reaction Ru(cymene)(chd)* + O* → Ru(cyclo[C(C(CH3)2)CHCHC(CH3)CHCH])(chd)* + OH* on Ru(0001), chd: 1,3-cyclohexadiene, cymene: p-cymene by harmonic transition-state theory on r2SCAN+rVV10//rev-vdW-DF2 (remark: the same calculation in rev-vdW-DF2 missed its lab check on barriers) → log10 of the forward rate constant in s⁻¹ at 200 °C, per site at unit coverages -2.0, log10 of the forward rate constant in s⁻¹ at 300 °C, per site at unit coverages 0.6, log10 of the forward rate constant in s⁻¹ at 400 °C, per site at unit coverages 2.5
the reaction CH3CCC(CH3)O* → CH3CCCCH3* + O* on Mo(110) by harmonic transition-state theory on r2SCAN+rVV10//rev-vdW-DF2 (remark: the same calculation in rev-vdW-DF2 missed its lab check on barriers) → log10(k_1/s⁻¹), forward step, T = 200 °C 10.5, log10(k_1/s⁻¹), forward step, T = 300 °C 11.0, log10(k_1/s⁻¹), forward step, T = 400 °C 11.3, lg(k_rev/s⁻¹) at 300 °C, site-normalised, unit coverages -2.8, log₁₀ of the surface reaction probability per collision from the gas phase at 300 °C 0.0
reaction Rh(Cp)* → Rh* + (Cp)* on Rh(211) by harmonic transition-state theory on rev-vdW-DF2 (remark: this method missed its lab check on barriers) → log10(k_1/s⁻¹), forward step, T = 200 °C 8.0, log10(k_1/s⁻¹), forward step, T = 300 °C 8.8, log10(k_1/s⁻¹), forward step, T = 400 °C 9.4, lg(k_rev/s⁻¹) at 300 °C, site-normalised, unit coverages 9.8
the reaction CH3CH(CH3)OH* → CH3CH(CH2)OH* + H* on Ir(111) precovered with 11.6 F per nm², 1.03 nm² cell by harmonic transition-state theory on rev-vdW-DF2 (remark: this method missed its lab check on clean surfaces' barriers; may be too fast, as any rise to the separated fragments isn't counted) → log10(k_1/s⁻¹), forward step, T = 200 °C 8.6, log10(k_1/s⁻¹), forward step, T = 300 °C 9.3, log10(k_1/s⁻¹), forward step, T = 400 °C 9.8